Calculated properties

| formula | space group | case | theory | remark | isotropic ⁹¹Zr hyperfine coupling a [MHz] |
|---|---|---|---|---|---|
| ordered Hf₀.₅Zr₀.₅O₂ | #7 | defect pair of a nitrogen substitutional on oxygen and a titanium substitutional on hafnium, polar orthorhombic phase, Hf and Zr in alternate (001) planes, charge 0, spin 1/2, on the O site with 2 Hf and 1 Zr at a mean 2.11 Å, about C1 symmetry, nucleus: Zr with 6 O at 2.02 to 2.27 Å and 1 N at 2.29 Å, 2.29 Å from the atom with the most spin | DD-PBE0 on HSE06 geometries | hardly checked against measurements for such a metal; this charge is never the stable one; the isotropic part is numerically unsure by about 3 MHz; the isotropic part lacks core polarization | 7.39 |
| monoclinic ZrO2 | P21/c | Si on Zr's site next to Ta on Zr's site, charge 0, spin 1/2, about C1 symmetry, nucleus: Zr with 7 O at 2.04 to 2.28 Å, 3.47 Å from the atom with the most spin | PBEsol on HSE06 geometries | hardly checked against measurements for such a metal; this charge is never the stable one; the isotropic part is numerically unsure by about 3 MHz; the isotropic part lacks core polarization | -6.77 |